Computed values

Within RPBE//rev-vdW-DF2, the reaction Ru(dmpd)2(g) + 7 HCHO(g) → Ru(s) + 7 C2H2(g) + 7 CO(g) + 11 H2(g) (dmpd: 2,4-dimethylpentadienyl) (remark: this method missed its lab check, putting depositions too far uphill) is found to have an E_elec(products) − E_elec(reactants) of 17.97 eV, a ΔG at 200 °C with each gas at 1 bar of 3.77 eV, a ΔG at 300 °C with each gas at 1 bar of 1.36 eV and a ΔG at 400 °C with each gas at 1 bar of -1.07 eV. Within RPBE//rev-vdW-DF2, the reaction MoOCl4(g) + 2 CH3OH(g) → Mo(s) + 2 HCHO(g) + 1/2 O2(g) + 4 HCl(g) (remark: this method missed its lab check, putting depositions too far uphill) is found to have an E_elec(products) − E_elec(reactants) of 5.20 eV, a ΔG at 200 °C with each gas at 1 bar of 2.41 eV, a ΔG at 300 °C with each gas at 1 bar of 1.94 eV and a ΔG at 400 °C with each gas at 1 bar of 1.47 eV. Within RPBE//rev-vdW-DF2, the reaction Rh(CH2CHCHCH2)Cp(g) + 9/2 N2H4(g) → Rh(s) + 9 HCN(g) + 10 H2(g) (remark: this method missed its lab check, putting depositions too far uphill) is found to have an E_elec(products) − E_elec(reactants) of 7.97 eV, a ΔG at 200 °C with each gas at 1 bar of -3.81 eV, a ΔG at 300 °C with each gas at 1 bar of -5.69 eV and a ΔG at 400 °C with each gas at 1 bar of -7.61 eV. the reaction Ni(iPr-dad)2(g) + Si2H6(g) → NiSi2(s) + 4 CH3C(CH2)NH2(g) + 2 C2H4(g) + H2(g) (iPr-dad: 1,4-diisopropyl-1,4-diazabutadiene) was studied in RPBE//rev-vdW-DF2 (remark: this method missed its lab check, putting depositions too far uphill), where its E_elec(products) − E_elec(reactants) equals -1.14 eV, its ΔG at 200 °C with each gas at 1 bar equals -5.21 eV, its ΔG at 300 °C with each gas at 1 bar equals -6.05 eV and its ΔG at 400 °C with each gas at 1 bar equals -6.88 eV. the reaction Ir(EtCp)(cod)(g) + 27/8 HCHO(g) → Ir(s) + 21/8 cyclo[C(CHCH3)CHCHCHCH](g) + 27/8 H2O(g) (cod: 1,5-cyclooctadiene) was studied in rev-vdW-DF2 (remark: this method missed its lab check, putting depositions too far uphill), where its E_elec(products) − E_elec(reactants) equals -1.55 eV, its ΔG at 200 °C with each gas at 1 bar equals -3.07 eV, its ΔG at 300 °C with each gas at 1 bar equals -3.39 eV and its ΔG at 400 °C with each gas at 1 bar equals -3.71 eV. the reaction of gaseous W(C6H6)2 with 2 SiH4(g) to give solid WSi2, 2 C6H6(g) and 4 H2(g) was studied in rev-vdW-DF2 (remark: this method missed its lab check, putting depositions too far uphill), where its E_elec(products) − E_elec(reactants) equals -3.88 eV, its ΔG at 200 °C with each gas at 1 bar equals -5.61 eV, its ΔG at 300 °C with each gas at 1 bar equals -5.95 eV and its ΔG at 400 °C with each gas at 1 bar equals -6.30 eV.